Si3C2Sn (No. 156)
functional: PBE
density of states within about 0.2 eV of the Fermi level: 0.081 states/eV per atom

dinickel boride (Ni2B) (No. 140), ε_biax = +1% in the (110) plane
functional: LDA
density of states within about 0.2 eV of the Fermi level: 0.622 states/eV per atom